First-principles data

monoclinic Ca₂InSbO₆ (C2/m), -0.8% biaxial strain in the (100) plane; r2SCAN meta-GGA; longest distance from O to its first shell of neighbours: 2.416 Å; strain normal to the (100) plane: 0.669 %
orthorhombic InBiO₄ (Cmmm), -0.75% biaxial strain in the (001) plane; r2SCAN meta-GGA; longest distance from O to its first shell of neighbours: 2.164 Å; strain normal to the (001) plane: 0.585 %